Computed values

Within DFT-r2SCAN, a (1 0 1)-oriented surface of Y12Fe2Ru3Pb in Immm is found to have a work function of 3.7 eV.
The (111) surface of FePd2Au in P4/mmm was studied in DFT-r2SCAN, where its work function equals 4.9 eV.
Within DFT-r2SCAN, a (1 0 1)-oriented surface of Gd2CrNiSi4 in Pmmn is found to have a work function of 3.1 eV.
Within DFT-r2SCAN, the (111) surface of Zr4IrSi4 in C2/m is found to have a work function of 3.8 eV.
Within DFT-r2SCAN, a (10-17)-oriented surface of Mn2Cu3Ga in R-3m is found to have a work function of 4.2 eV.
Within DFT-r2SCAN, a (0 1 0)-oriented surface of cobalt monosilicide in P2_1/c (no spin) is found to have a work function of 4.6 eV. As measured, CoSi (P213) has a work function of 4.87 eV (polycrystal).
A (1 1 0)-oriented surface of NbCo2 in I4/mmm was studied in r2SCAN+D3, where its work function equals 4.5 eV.
A (1 1 0)-oriented surface of alpha-tungsten silicide was studied in DFT-r2SCAN, where its work function equals 4.2 eV. In the lab, WSi2 (I4/mmm) shows a work function of 4.7 eV (approximate mid-value of reported values).
Within DFT-r2SCAN, a (10-11)-oriented surface of AlB2-type zirconium boride is found to have a work function of 4.1 eV. Measurements on ZrB2 (P6/mmm) find a work function of 3.7 eV (probably effective work function, type uncertain, thermionic emission).
A (1 1 1)-oriented surface of cubic Laves phase YCo2 was studied in DFT-r2SCAN, where its work function equals 2.6 eV.
The (112) surface of TaRuAs in Pnma was studied in DFT-r2SCAN, where its work function equals 4.5 eV.
Within DFT-r2SCAN, the (10-1) surface of Mn3Pd in Immm is found to have a work function of 4.3 eV.
Within DFT-r2SCAN, a (1 0 -1)-oriented surface of Sc4PtSi4 in C2/m is found to have a work function of 3.4 eV.
Within DFT-r2SCAN, the (1-10) surface of Fe13Si2 in P-1 is found to have a work function of 4.1 eV.
A (11-20)-oriented surface of Ni2VGe in P6_3/mmc was studied in DFT-r2SCAN, where its work function equals 4.9 eV.
A (1 0 1)-oriented surface of ScHg2Sn in P4/mmm was studied in r2SCAN+rVV10, where its work function equals 4.5 eV.
A (1 0 5)-oriented surface of Sc3GeSe2 in Immm was studied in DFT-r2SCAN, where its work function equals 3.3 eV.
Within DFT-r2SCAN, the (100) surface of Fe3MoO6 in Ia-3 is found to have a work function of 4.4 eV.
Within DFT-r2SCAN, the (130) surface of Ir2WO6 in Pbcn is found to have a work function of 6.1 eV.
Within DFT-r2SCAN, a (10-11)-oriented surface of xifengite (Fe5Si3) is found to have a work function of 4.5 eV.
The (110) surface of ScPd2Pb in Fm-3m was studied in DFT-r2SCAN, where its work function equals 4.0 eV.
Within r2SCAN+rVV10, a (1 0 1)-oriented surface of Cu2GeSb2S6 in P-42m is found to have a work function of 5.4 eV.
Within DFT-r2SCAN, a (11-20)-oriented surface of ThFe2 in P6_3/mmc is found to have a work function of 3.4 eV.
A (10-12)-oriented surface of Mn4Co4Ni in P-3m1 was studied in DFT-r2SCAN, where its work function equals 4.0 eV.